DFT results

Compound  Symmetry  System  Functional  Remark  Result
hexagonal Se2 Te2 Ti1 W1  P-6m2  -  rVV10  without LO-TO splitting  maximum zone-center phonon frequency (no LO-TO splitting) 269 cm^-1
trigonal Bi2 Eu1 Mn2  P-3m1  -  GGA-PBEsol  not the ground state  calculated electronic band gap 0.0 eV
triclinic O9 W2 Y2  P-1  -  HISS  -  calculated smallest direct gap 5.129 eV
tetragonal Ge1 Nb4 Se4 Si3  I-42m  -  r²SCAN  -  D(E) averaged from about 0.4 eV below to about 0.4 eV above E_F 0.410 states/eV per atom
orthorhombic Ag1 Na1 Rb2 Se4 Ti1  C222  -  r²SCAN+D3(BJ)-ATM  doubtful: the cell and its end members may not have kept one structure  ΔH_mix relative to Rb2Ag2TiSe4 (C222) and Rb2Na2TiSe4 (C222) -6.013 meV per atom
triclinic Ag1 Br1 Cl3 Ga1  P1  -2% uniaxial strain along [100]  GGA-PBEsol  without LO-TO splitting  maximum zone-center phonon frequency (no LO-TO splitting) 353 cm^-1
cubic Al2 Ru1 Zr1  F-43m  -  PET-MAD-S 1.6 (machine-learned potential)  -  volume per atom 16 Å^3/atom
rhombohedral Al3 La1 Pt4  R-3m  +2.25% biaxial strain in the (11-20) plane, other dimensions held  r²SCAN  without LO-TO splitting  maximum zone-center phonon frequency (no LO-TO splitting) 329 cm^-1
tetragonal Br2 Cl4 Rb2 Se1  I4/mmm  -  PBEsol+D3(BJ)-ATM  -  directionally averaged hole effective mass (harmonic mean) 1.304 m₀; G_Hill 10.17 GPa; polycrystalline Young's modulus (Hill) 25.85 GPa; elastic stiffness c11 32.59 GPa; elastic stiffness c12 8.19 GPa; elastic stiffness c13 15.15 GPa
monoclinic Al1 F6 Pt1  C2/m  -  r²SCAN+rVV10  -  softest optical mode frequency at q = 0 (negative if unstable) 88.67 cm^-1
tetragonal Cl1 K2 Li1 O1  P4/mmm  -  MS0  doubtful  directionally averaged hole effective mass (harmonic mean) 2.157 m₀
trigonal Ba1 Cu2 Mg1 P2  P-3m1  +1% biaxial strain in the (11-20) plane  r²SCAN  -  D(E) averaged from about 0.2 eV below to about 0.2 eV above E_F 0.088 states/eV per atom; E_strain 1.810 meV per atom; avg. in-plane stress (+ = tension) 1.506 GPa
Sc2AlN3  I4/mmm  +2% biaxial strain in the (001) plane, other dimensions held  HSE  -  calculated smallest direct gap 1.532 eV; E_strain 12.22 meV per atom; avg. in-plane stress (+ = tension) 9.105 GPa
rhombohedral As1 I6 K2 Tl1  R3  -  SevenNet-l3i5 (machine-learned potential)  -  bulk elastic modulus 5 GPa
monoclinic Al3 As4 Ga2 In1 Sb2  Cm  -  HISS  -  calculated electronic band gap 1.2 eV
RuCoGa2  P4/mmm  -  PET-OMat-S (machine-learned potential)  -  formation energy per atom -0.3 eV per atom